Computed values

DFT-r2SCAN run on La2MnZnN in P4/mmm, #123 finished: bandwidth of hyperbolic dispersion = 0.00 eV, average interband ε₂ between 800 and 2500 nm = 41
DFT-r2SCAN run on Y3Zn9Sn2 in Immm, #71 finished: bandwidth of hyperbolic dispersion = 0.00 eV, average interband ε₂ between 800 and 2500 nm = 42
DFT-r2SCAN run on ordered MgIn0.25Ga3.75 in P4/mmm, #123 finished: bandwidth of hyperbolic dispersion = 0.00 eV, average interband ε₂ between 800 and 2500 nm = 107
DFT-r2SCAN run on Sc5Mg2Pt2Ag in P4/mbm, #127 finished: bandwidth of hyperbolic dispersion = 0.00 eV, average interband ε₂ between 800 and 2500 nm = 37
DFT-r2SCAN run on MnPdGe in P-62m, #189 finished: bandwidth of hyperbolic dispersion = 0.00 eV, average interband ε₂ between 800 and 2500 nm = 27
r2SCAN+rVV10 run on AuSnBi2 in P4/nmm, #129 finished: bandwidth of hyperbolic dispersion = 0.00 eV, average interband ε₂ between 800 and 2500 nm = 47
DFT-r2SCAN run on Sr2NiCu3Si2 in P3m1 finished: bandwidth of hyperbolic dispersion = 0.42 eV, average interband ε₂ between 800 and 2500 nm = 20
DFT-r2SCAN run on Ru2AlSn in P4/mmm, #123 finished: bandwidth of hyperbolic dispersion = 0.00 eV, average interband ε₂ between 800 and 2500 nm = 3.7